{"compound": "H⁺ fragment ion production via e⁻ + ScH₂(OH) → ScH(OH) + H⁺ + 2e⁻ in the gas phase", "method": "ωB97M-V//ωB97X-D3(BJ)", "remark": "not checked against measurements", "0 K thermochemical threshold energy [eV]": 16.54}
{"compound": "the gas-phase dissociative ionization e⁻ + CH2SH → HSCH + H⁺ + 2 e⁻", "system": "parent molecule: sulfanylmethyl radical", "method": "B2GP-PLYP-D3(BJ)//ωB97X-D3(BJ)", "remark": "not checked against measurements", "0 K thermochemical threshold energy [eV]": 17.34}
{"compound": "the gas-phase dissociative ionization e⁻ + WO2(OH)2 → WO(OH)2⁺ + O + 2 e⁻", "method": "B2GP-PLYP-D3(BJ)//ωB97X-D3(BJ)", "remark": "not checked against measurements", "0 K thermochemical threshold energy [eV]": 14.97}
{"compound": "gas-phase electron-impact dissociative ionization e + BH₃(NH₃) → BH₃⁺ + NH₃ + 2e", "method": "ωB97M-V//ωB97X-D3(BJ)", "remark": "not checked against measurements", "0 K thermochemical threshold energy [eV]": 13.01}
{"compound": "gas-phase dissociative electron attachment e⁻ + ZrCl4(NCMe) → ZrCl3(NCMe) + Cl⁻", "system": "NCMe: acetonitrile", "method": "B2GP-PLYP-D3(BJ)//ωB97X-D3(BJ)", "remark": "not checked against measurements", "0 K thermochemical threshold energy [eV]": 1.23}
{"compound": "the gas-phase dissociative electron attachment e⁻ + SiFClI → SiFCl + I⁻", "method": "B2GP-PLYP-D3(BJ)//ωB97X-D3(BJ)", "remark": "not checked against measurements", "0 K thermochemical threshold energy [eV]": -1.58}
{"compound": "the gas-phase ion-pair formation e⁻ + Si(vinyl)F → SiF⁺ + C2H3⁻ + e⁻", "method": "B2GP-PLYP-D3(BJ)//ωB97X-D3(BJ)", "remark": "not checked against measurements", "0 K thermochemical threshold energy [eV]": 10.38}
{"compound": "gas-phase dissociative ionization e⁻ + TaCl4(OtBu) → TaCl3(OtBu)⁺ + Cl + 2 e⁻", "method": "B2GP-PLYP-D3(BJ)//ωB97X-D3(BJ)", "remark": "not checked against measurements", "0 K thermochemical threshold energy [eV]": 10.06}
{"compound": "the gas-phase ion-pair formation e⁻ + MnBr(CO)2 → Mn(CO)2⁺ + Br⁻ + e⁻", "method": "PBE0-D3(BJ)//ωB97X-D3(BJ)", "remark": "not checked against measurements", "0 K thermochemical threshold energy [eV]": 6.96}
{"compound": "the gas-phase dissociative electron attachment e⁻ + GeMe2(SiH3) → GeMe(SiH3) + CH3⁻", "method": "CCSD(T)//ωB97X-D3(BJ)", "remark": "not checked against measurements", "0 K thermochemical threshold energy [eV]": 2.20}
{"compound": "the gas-phase dissociative electron attachment e⁻ + GeH2Cl → GeHCl⁻ + H", "method": "r²SCAN-D4//ωB97X-D3(BJ)", "remark": "not checked against measurements", "0 K thermochemical threshold energy [eV]": 0.61}
{"compound": "gas-phase electron-impact dissociative ionization Sb(CF₃)₃ + e⁻ → Sb(CF₃)₂⁺ (rearranged) + CF₃ + 2e⁻", "method": "r²SCAN-D4//ωB97X-D3(BJ)", "remark": "not checked against measurements", "0 K thermochemical threshold energy [eV]": 10.75}
{"compound": "electron-attachment-induced cleavage of vapor-phase CH₂F₂ into neutral CH₂F and the atomic fluorine anion", "method": "PBE0-D3(BJ)//ωB97X-D3(BJ)", "remark": "not checked against measurements", "0 K thermochemical threshold energy [eV]": 1.75}
{"compound": "the gas-phase dissociative ionization e⁻ + AlH2(SiMe3) → AlH2⁺ + SiMe3 + 2 e⁻", "method": "PBE0-D3(BJ)//ωB97X-D3(BJ)", "remark": "not checked against measurements", "0 K thermochemical threshold energy [eV]": 10.01}
{"compound": "electron-attachment-induced cleavage of vapor-phase AgCl(CO) into neutral Ag(CO) and the atomic chlorine anion", "method": "B2GP-PLYP-D3(BJ)//ωB97X-D3(BJ)", "remark": "not checked against measurements", "0 K thermochemical threshold energy [eV]": 0.69}
{"compound": "gas-phase ion-pair formation e⁻ + Co(OMe)2 → Co(OMe)⁻ + OCH3⁺ (rearranged) + e⁻", "method": "CCSD(T)//ωB97X-D3(BJ)", "remark": "not checked against measurements", "0 K thermochemical threshold energy [eV]": 9.99}
{"compound": "dissociative electron attachment to gas-phase LaCl₂(SH) forming SH⁻ and LaCl₂", "method": "B2GP-PLYP-D3(BJ)//ωB97X-D3(BJ)", "remark": "not checked against measurements", "0 K thermochemical threshold energy [eV]": 1.76}
{"compound": "gas-phase dissociative electron attachment e⁻ + YH(OMe)2 → YH(OMe) + OCH3⁻", "method": "B2GP-PLYP-D3(BJ)//ωB97X-D3(BJ)", "remark": "not checked against measurements", "0 K thermochemical threshold energy [eV]": 3.46}
{"compound": "electron-impact fragmentation of CF₃CHFCF₃ gas into a rearranged CF₃CHCF₃⁺ cation and the atomic anion F⁻", "system": "parent molecule: 1,1,1,2,3,3,3-heptafluoropropane", "method": "r²SCAN-D4//ωB97X-D3(BJ)", "remark": "not checked against measurements", "0 K thermochemical threshold energy [eV]": 10.57}
{"compound": "the gas-phase dissociative electron attachment e⁻ + CH2Cl → CH2⁻ + Cl", "method": "PBE0-D3(BJ)//ωB97X-D3(BJ)", "remark": "not checked against measurements", "0 K thermochemical threshold energy [eV]": 3.58}
{"compound": "the gas-phase dissociative ionization e⁻ + SiH3(OCH2CF3) → SiH3⁺ + OCH2CF3 + 2 e⁻", "method": "PBE0-D3(BJ)//ωB97X-D3(BJ)", "remark": "not checked against measurements", "0 K thermochemical threshold energy [eV]": 12.69}
{"compound": "the gas-phase dissociative electron attachment e⁻ + CHBr3 → CBr3⁻ + H", "method": "B2GP-PLYP-D3(BJ)//ωB97X-D3(BJ)", "remark": "not checked against measurements", "0 K thermochemical threshold energy [eV]": 1.63}
{"compound": "gas-phase DEA reaction TaF₃Cl₂ + e⁻ → TaF₃Cl⁻ + Cl", "method": "ωB97M-V//ωB97X-D3(BJ)", "remark": "not checked against measurements", "0 K thermochemical threshold energy [eV]": 2.11}
{"compound": "gas-phase electron-impact dissociative ionization e + Ru(CO)₄(PF₃) → Ru(CO)₃(PF₃)⁺ + CO + 2e", "method": "r²SCAN-D4//ωB97X-D3(BJ)", "remark": "not checked against measurements", "0 K thermochemical threshold energy [eV]": 9.30}
{"compound": "gas-phase DEA reaction HfCl(OH) + e⁻ → Hf(OH)⁻ + Cl", "method": "PBE0-D3(BJ)//ωB97X-D3(BJ)", "remark": "not checked against measurements; the spin-orbit correction may lower a closed shell slightly too much", "0 K thermochemical threshold energy [eV]": 5.00}
{"compound": "the gas-phase dissociative electron attachment e⁻ + BH2F → BH2⁻ + F", "method": "PBE0-D3(BJ)//ωB97X-D3(BJ)", "remark": "not checked against measurements; a ground state's spin is unsure", "0 K thermochemical threshold energy [eV]": 6.71}
{"compound": "gas-phase dissociative ionization e⁻ + AlCl3(thf) → AlCl3⁺ + THF + 2 e⁻", "system": "thf: tetrahydrofuran", "method": "ωB97M-V//ωB97X-D3(BJ)", "remark": "not checked against measurements", "0 K thermochemical threshold energy [eV]": 12.99}
{"compound": "gas-phase dissociative ionization e⁻ + 2-C5F8 → CF3CCCF2CF2 + F⁺ + 2 e⁻", "system": "parent molecule: octafluoro-2-pentyne", "method": "r²SCAN-D4//ωB97X-D3(BJ)", "0 K thermochemical threshold energy [eV]": 22.69}
{"compound": "gas-phase ion-pair dissociation e⁻ + SnCl₃I → SnCl₂I⁺ + Cl⁻ + e⁻", "method": "ωB97M-V//ωB97X-D3(BJ)", "remark": "not checked against measurements", "0 K thermochemical threshold energy [eV]": 8.21}
{"compound": "electron-attachment-induced cleavage of vapor-phase Al(SiH₃)Cl₂ into neutral Al(SiH₃)Cl and the atomic chlorine anion", "method": "CCSD(T)//ωB97X-D3(BJ)", "remark": "not checked against measurements", "0 K thermochemical threshold energy [eV]": 1.49}
{"compound": "e + SnCl₂(pyridine) → SnCl(pyridine) + Cl⁻ (dissociative attachment, gas phase)", "system": "py: pyridine", "method": "PBE0-D3(BJ)//ωB97X-D3(BJ)", "remark": "not checked against measurements", "0 K thermochemical threshold energy [eV]": 0.50}
{"compound": "electron-attachment-induced cleavage of vapor-phase WF₂Cl₃ into neutral WFCl₃ and the atomic fluorine anion", "method": "CCSD(T)//ωB97X-D3(BJ)", "remark": "not checked against measurements", "0 K thermochemical threshold energy [eV]": 1.22}